At the DFT (r2SCAN) level, perovskite LaZrO$_{2}$N shows a net spin moment of 0.00 μB per atom.
According to DFT (r2SCAN), Lu$_{8}$Al$_{4}$C$_{9}$ (P2/m) (remark: the magnetic order is undecided) has a net spin moment of 0.03 μB per atom.
According to DFT (r2SCAN), La$_{2}$Pt$_{6}$Ga (C2/m) has a net spin moment of 0.00 μB per atom.
According to DFT (r2SCAN), Cs2H (P42/mnm) has a net spin moment of 0.27 μB per atom.
According to DFT (r2SCAN), BaZnGeO$_{4}$ (P1) has a net spin moment of 0.00 μB per atom.
According to r²SCANh, Mg2RuCl6 (C2/m) has a net spin moment of 0.00 μB per atom.
According to DFT (r2SCAN), Zr$_{3}$Bi (Cmcm) has a net spin moment of 0.00 μB per atom.
At the DFT (r2SCAN) level, HgCdGeSiP$_{4}$ (I$\bar{4}$) shows a net spin moment of 0.00 μB per atom.